Calculated properties

| Formula | Case | Method | Remark | Result |
|---|---|---|---|---|
| dissociation of adsorbed H2 into 2 H adatoms on Rh(111) with CHC preadsorbed at 4.0 nm⁻² | cell cross-section 1.01 nm^2 | harmonic transition-state theory on RPBE//rev-vdW-DF2 | the surface itself rearranges | common logarithm of the rate constant of the back reaction in s⁻¹ per site, at 300 °C and unit coverages 5.9; log10 of the reactive uptake coefficient at 300 °C, excluding site blocking by the layer -1.7 |
| HCOOH* → HCOO* + H* on Ru(10-15) already carrying 8.9 × 10¹⁴ CO/cm² | cell cross-section 1.35 nm^2 | harmonic transition-state theory on rev-vdW-DF2 | this method missed its lab check on clean surfaces' barriers; the search may have missed a lower arrangement of the layer | common logarithm of the rate constant of the back reaction in s⁻¹ per site, at 300 °C and unit coverages 4.6 |
| Si3H8* → SiH3SiH2* + SiH3* step on a mixed Ni/Si-terminated NiSi(111) slab carrying 1.9 co-adsorbed acac per nm² | 1.54 nm² cell, acac: acetylacetonate | harmonic transition-state theory on r²SCAN+rVV10//rev-vdW-DF2 | the same calculation in rev-vdW-DF2 missed its lab check on clean surfaces' barriers; the surface itself rearranges; only an estimate, as no saddle converged | common logarithm of the rate constant of the back reaction in s⁻¹ per site, at 300 °C and unit coverages -4.8; log10 of the reactive uptake coefficient at 300 °C, excluding site blocking by the layer -6.2 |
| decomposition of surface-bound CH3CH2I to surface-bound C2H5 and I on Mo(110) with 8.9 coadsorbed Cl atoms per nm² | cell cross-section 1.12 nm^2 | harmonic transition-state theory on RPBE//rev-vdW-DF2 | the layer rearranges into a higher form than its reference, and a lower one may exist; the barrier may be too high, as the path starts above the reactants' lowest state; the saddle is mainly another motion than the bond's breaking | common logarithm of the rate constant of the back reaction in s⁻¹ per site, at 300 °C and unit coverages 8.1 |